Simulation summary

Q: What does LDA give for CuPt-ordered In2AsSb [R3m]?
A: The E_form is -0.14 eV per atom.

Task: estimate the LDA result for manganese nickel nitride [Pm3̄m, no. 221] (+1.5% strain along [001], no Poisson relaxation).
Answer: density of electronic states g(E) within roughly 0.2 eV on either side of the Fermi level 1.492 states/eV per atom, spin polarisation near the Fermi level 13.58 % and largest on-site spin moment 1.896 Bohr magnetons

Task: estimate the LDA result for In₆As₅N [P31m, no. 157] (biaxial ε_∥ = -2.4%, (0001) plane).
Answer: volume per atom 24.2 A^3/atom

Q: What does optB86b-vdW give for α-sodium ferrite (remark: not the ground state; doubtful: it includes the strain energy of another functional's geometry)?
A: The energy per atom referenced to the P41212 structure is -48.48 meV atom⁻¹.